LDA predicts that the (11-20) surface of In2AlP2As [P3m1] (8.3 Å film) has an electron affinity (EA) of 4.22 eV.